A complex of a N substitutional on O and a Ga substitutional on Al in theta-Al2O3 (charge 0, spin 1/2, on the Al site with 4 O at a mean 1.77 Å and the O site with 3 Al at a mean 1.79 Å, about C1 symmetry, nucleus: Al with 5 O at 1.88 to 2.02 Å and 1 N at 1.90 Å, 1.9 Å from the atom with the most spin) was studied in HSE06 (remark: the isotropic part lacks core polarization), where its principal ²⁷Al hyperfine value (smallest in size) equals -27.7 MHz, its principal ²⁷Al hyperfine value (middle in size) equals -29.9 MHz and its principal ²⁷Al hyperfine value (largest in size) equals -30.4 MHz.
Within HSE06, a complex of a Mg substitutional on Al and a Hf substitutional on Al in wurtzite AlN (charge -1, spin 1/2, about Cs symmetry, nucleus: Al with 4 N at 1.89 to 1.93 Å, 2.98 Å from the atom with the most spin, mean of 2 alike) (remark: the isotropic part lacks core polarization) is found to have a principal ²⁷Al hyperfine value (smallest in size) of 4.14 MHz, a principal ²⁷Al hyperfine value (middle in size) of 4.17 MHz and a principal ²⁷Al hyperfine value (largest in size) of 28.1 MHz.